Computed values

- tetragonal Al3 Au1 La1 (space group I4mm, tetragonal), r2SCAN-relaxed structure: r2SCAN + Boltzmann transport with a constant relaxation time (remark: this method missed its lab check on Hall coefficients for a constant mean free path) ordinary R_H (B ∥ a, B → 0, 295 K) 1.32 ×10⁻¹⁰ m³/C, ordinary weak-field Hall coefficient at 295 K with the field along the c axis (negative for electron-like carriers) 0.611 ×10⁻¹⁰ m³/C, low-field ordinary Hall constant at 295 K, averaged over field directions (positive if hole-like) 1.09 ×10⁻¹⁰ m³/C
- In2O3 in the amorphous phase, In atom (bonded to 5 O; to 6 O without the defect; 2.52 Å from the defect) at an O vacancy holding two H (charge +2; as one H on metal and a hydroxyl; the missing O was bonded to 4 In; nearest metals In at 1.9 Å, In at 2.2 Å, In at 2.3 Å, In at 2.5 Å and In at 3.7 Å): r²SCAN (remark: not checked against measurements; a learned potential made the glass; without the cell's charged background, about 0.2 eV higher per unit of positive charge; with the core hole its sign may differ) initial-state In 1s core-level binding energy shift relative to the In average in the defect-free film 0.46 eV, In 1s BE shift (initial state only, same atom, defective minus pristine) 0.19 eV
- In-Ga-Zn oxide (amorphous, 3:1:1 metal atomic ratio), In atom (bonded to 5 O and 1 H; to 6 O without the defect; 2.32 Å from the defect) at an O vacancy holding one H (charge -1; as H on metal; the missing O was bonded to 3 In and 1 Ga; nearest metals Ga at 1.7 Å, In at 2.4 Å, In at 2.6 Å, In at 2.9 Å and In at 3.4 Å): HSE06 on r2SCAN geometries (remark: such values missed their lab check, which had only other elements; a learned potential made the glass; it may ionize in a larger cell; metals trap two of the electrons, and in HSE06 such forms are almost never as stable as charge +1; includes a lasting rearrangement of the glass) ¹¹⁵In nuclear quadrupole coupling constant (C_Q) -258 MHz
- a single C adatom on bare α-Al2O3(0001): HSE06+D3(BJ)//r2SCAN+rVV10 (remark: not checked against measurements) adatom adsorption energy, E_ads = E(slab+atom) − E(slab) − E(atom) -2.339 eV
- amorphous InGaO_x (In/Ga = 1/5), Ga atom (bonded to 4 O; 3.70 Å from the defect) at an O vacancy (charge 0; the missing O was bonded to 1 In and 2 Ga; nearest metals In at 1.5 Å, Ga at 1.8 Å, Ga at 2.5 Å, Ga at 3.4 Å and Ga at 3.7 Å): r²SCAN (remark: not checked against measurements; a learned potential made the glass; with the core hole its sign may differ) initial-state Ga 1s core-level binding energy shift relative to the Ga average in the defect-free film 0.29 eV, Ga 1s BE shift (initial state only, same atom, defective minus pristine) 0.08 eV
- N on O's site in amorphous In-Zn oxide (In:Zn = 1:2), at an O site originally bonded to Zn at 1.95 Å, Zn at 2.03 Å, In at 2.12 Å, In at 2.51 Å: HSE06 (relaxed in HSE06) (remark: a learned potential made the glass; not checked against measurements, and a related check on crystals missed; one site in one model; includes a lasting rearrangement of the glass) (0/+1) defect level below the bottom of the conduction band 0.58 eV, (-1/+1) defect level above the top of the valence band 1.75 eV, (0/+1) defect level above the top of the valence band 1.68 eV
- wurtzite-type AlN with calcium substituted on 16.7% and zirconium on 16.7% of the cation sites, film orientation (0001), +3% biaxial strain, single quasi-random Al32Ca8Zr8N48 supercell, mono-domain: r2SCAN+rVV10 clamped-ion piezoelectric coefficient e33 -0.36 C/m², e33 (internal-strain contribution) 2.91 C/m², clamped-ion elastic constant C33 336 GPa
- elementary step cyclo[C(CHCH)CHCHCHCH]* → cyclo[C(CHCH)CCHCHCH]* + H* on the Ir(211) surface: r2SCAN+rVV10//rev-vdW-DF2 (remark: the same calculation in rev-vdW-DF2 missed its lab check) intrinsic activation energy of the surface step, from the adsorbed reactant 0.73 eV
- InGaZnO4 in the amorphous phase, O atom (bonded to 1 In, 1 Ga and 1 Zn; 2.97 Å from the defect) at an O vacancy holding one H (charge +1; as H on metal; the missing O was bonded to 3 In and 1 Zn; nearest metals Zn at 2.1 Å, In at 2.1 Å, In at 2.6 Å, In at 2.8 Å and Ga at 3.0 Å): LAK on r2SCAN geometries (remark: such values missed their lab check; a learned potential made the glass; the structure isn't a minimum in HSE06) oxygen-17 quadrupolar coupling C_Q 4.77 MHz
- wurtzite ZnO (space group P63mc, hexagonal), N(O)-V(Zn) complex, charge +1, spin 1, about C1 symmetry, nucleus: O with 4 Zn at 1.93 to 1.99 Å, 3.38 Å from the atom with the most spin: HSE06 a_iso(¹⁷O) -3.21 MHz, anisotropic ¹⁷O hyperfine coupling constant b (A∥ = a + 2b) -1.22 MHz, electric quadrupole interaction constant eQV_zz/h of O-17 -0.67 MHz, electric field gradient asymmetry parameter 0.63, net spin within the atom's Voronoi cell 0.013 electrons, N_s↑ − N_s↓ in the atom's PAW sphere 0.001 electrons
- fluorinated (-111)-oriented slab of monoclinic HfO2 with 18.3 × 10¹⁴ fluorine atoms per cm², reaction Hf(CO)* + CO(g) → Hf(CO)2* at a top Hf atom (originally bonded to already come out onto the surface, 6.3 Å from its site, and has 6 F), restructured surface, 1.31 nm² supercell: rev-vdW-DF2//r2SCAN+rVV10 (remark: not checked against measurements; a state may be metastable; the surface has many rebuilt forms, and lower ones may exist; the surface is metastable, as it has a lower form) ligand uptake energy (negative = exothermic) -0.51 eV
- monoclinic HfO2, F(O)-N(i) complex, charge 0, on the O site with 3 Hf at 2.04 to 2.14 Å, atom: O with 1 N at 1.51 Å and 3 Hf at 2.11 to 2.70 Å, part of the defect: r2SCAN ΔSCF (remark: such values missed their lab check) O 1s XPS chemical shift vs. the mean of all oxygen sites in the defect-free crystal 1.00 eV, initial-state term of ΔE_B(O 1s) (reference: mean over O sites in the perfect lattice) 1.11 eV, ΔE_B(O 1s) due to final-state effects (vs. site-averaged O in the pristine host) -0.11 eV
- initially bare AlN(10-10) after substitution of 2.2 N per nm², each by 3 F, simulation cell with a 0.93 nm² cross-section parallel to the surface: r2SCAN+rVV10 highest occupied state of the slab's upper half relative to the vacuum level -8.20 eV, LUMO level of the upper half of the slab relative to vacuum -3.92 eV
- M-phase (P21/c) ZrO2 (001) film with 6 layers of metal ions and vacuum on both sides, each surface carrying 1 added HF per 27 Å²: r2SCAN+rVV10 (remark: not checked against measurements; sensitive to the arrangement of H; the k-mesh can miss a band edge) electron affinity from the bulk CBM, averaged over both surfaces 3.66 eV
- tetragonal Ir1 Li1 Sn4 (space group I4/mcm, tetragonal), r2SCAN-relaxed structure: HSE06 ρ₀λ product along a (constant mean free path approximation) 71.0 ×10⁻¹⁶ Ω m², c-axis ρ₀λ figure of merit in the constant-mean-free-path approximation 21.2 ×10⁻¹⁶ Ω m², resistivity times electron mean free path (same λ for all states, from the directional mean of the conductivity) 39.9 ×10⁻¹⁶ Ω m²
- amorphous In-Ga-Zn oxide (In:Ga:Zn = 1:3:2), Zn atom (bonded to 4 O; 3.90 Å from the defect) at an O vacancy holding one H (charge -1; as H on metal; the missing O was bonded to 1 Ga and 3 Zn; nearest metals Ga at 1.6 Å, Zn at 1.6 Å, Ga at 2.0 Å, Ga at 3.2 Å and Ga at 3.3 Å): HSE06 on r2SCAN geometries (remark: such values missed their lab check; a learned potential made the glass; it may ionize in a larger cell; metals trap two of the electrons, and in HSE06 such forms are almost never as stable as charge +1) ⁶⁷Zn quadrupolar coupling constant C_Q 24.9 MHz
- tetragonal Mo1 Si2 (space group I4/mmm, tetragonal), C11b structure, equibiaxial tension in the (001) plane, out-of-plane stress relaxed: r²SCAN small-strain biaxial modulus 501 GPa
- the reaction CH3N* → CH2N* + H* on N/Ti-terminated TiN(100): RPBE//rev-vdW-DF2 (remark: not checked against measurements) reaction energy with each species adsorbed separately 0.93 eV
- bare Mo(110), bis(acetylacetonato)dioxomolybdenum adsorbed on a full inhibitor layer of aniline (bound by aniline → C6H6N* + ½ H2; 2.6 per nm²), less one molecule per cell,, 1.54 nm² cell, gas at 10 Pa: transition-state theory on rev-vdW-DF2//r2SCAN+rVV10 (remark: not checked against measurements; with estimated vibrations) log10(equilibrium coverage) of the molecularly adsorbed species at 250 °C, as a fraction of sites and with reactions neglected 0.0
- In-Ga-Zn oxide (amorphous, 2:1:2 metal atomic ratio), O atom (bonded to 2 Ga and 1 Zn; 3.22 Å from the defect) at an O vacancy holding one H (charge +1; as H on metal; the missing O was bonded to 1 In, 1 Ga and 1 Zn; nearest metals Ga at 1.6 Å, Zn at 2.0 Å, In at 2.4 Å, Zn at 3.5 Å and Zn at 3.7 Å): LAK on r2SCAN geometries (remark: such values missed their lab check; a learned potential made the glass) oxygen-17 quadrupolar coupling C_Q -3.96 MHz
- amorphous InGaO_x (In/Ga = 3/1), In atom (with a share of the trapped electrons; neighbours O at 2.14, 2.18, 2.23 and 2.35 Å; nearest metal Ga at 2.70 Å; 3.79 Å from the defect) at an O vacancy holding one H (charge -1; as H on metal; the missing O was bonded to 1 In and 2 Ga; nearest metals Ga at 1.8 Å, In at 2.0 Å, Ga at 2.7 Å, Ga at 3.0 Å and Ga at 3.5 Å): r²SCAN (remark: a learned potential made the glass; it may ionize in a larger cell; metals trap two of the electrons, and in HSE06 such forms are almost never as stable as charge +1) excess s-electron population in the atomic sphere over that of the same atom in the absence of the defect 0.16
- diamond cubic Si, point defect V(Si), charge +1, spin 1/2, about D2d symmetry, nucleus: Si with 4 Si at 2.35 to 2.39 Å, 3.9 Å from the atom with the most spin, mean of 8 alike: DD-PBE0 on HSE06 geometries (remark: the ground state is unsure; may not be the lowest state of this charge; not fully relaxed; not the lowest state that a search found; the isotropic part lacks core polarization) ²⁹Si Fermi contact term -7.97 MHz, ²⁹Si anisotropic HFCC A_aniso (A∥ = A_iso + 2A_aniso) -2.03 MHz
- Mg_i in amorphous MgAl2O4, ground-state site in each structural model, averaged over models: r²SCAN (remark: not checked against measurements; a learned potential made the glass; charge or spin leaves the guest in some cells; a charge between them is left out, as it didn't stay on the guest) (0/+2) defect level above the top of the valence band 3.56 eV
- fcc Ni, point defect Li(Ni): PBEsol on-site magnetic moment of the solute 0.0 μ_B, change in total magnetic moment due to the defect -1.3 μ_B